Mn4AsTe3 (P-6m2), double counting: fixed, kelvin: 600; PBEsol+DMFT at 600 K with a fixed double counting; magnetic-ion character at the poorer band edge in DMFT, set to 0 if gapless or if a wide band determines the gap 0.0 %; DMFT average long-lived local moment per Mn atom 4.0 μB
perovskite RhCaO3, double counting: following, kelvin: 600; PBEsol+DMFT at 600 K; magnetic-ion character at the poorer band edge in DMFT, set to 0 if gapless or if a wide band determines the gap 0.0 %
double perovskite barium iron molybdenum oxide (Fm-3m, No. 225), double counting: fixed, kelvin: 600; PBEsol+DMFT at 600 K with a fixed double counting; magnetic-ion character at the poorer band edge in DMFT, set to 0 if gapless or if a wide band determines the gap 8 %
VO2 (vanadium(IV) oxide) (Pca21, No. 29), double counting: following, kelvin: 600; PBEsol+DMFT at 600 K; magnetic-ion character at the poorer band edge in DMFT, set to 0 if gapless or if a wide band determines the gap 0.0 %